Simulation summary

LaCu<sub>2</sub>BiO<sub>2</sub>Te<sub>2</sub> (Cmm2, No. 35), P4mm ordering | SOGGA | calculated E<sub>gap</sub>: 0.00 eV
Cs<sub>4</sub>RbAuO<sub>2</sub>Se (P4/mmm, No. 123) | HSE (remark: doubtful) | hole effective mass (harmonic mean over directions): 1.766 m_e
SnS<sub>2</sub>O<sub>8</sub> (C2/m, No. 12), under 3 GPa pressure | DFT-LDA | calculated E<sub>gap</sub>: 2.89 eV
Pb6SSeTe4 (Cm) | MACE-MPA-0 (machine-learned potential) | compression modulus: 35 GPa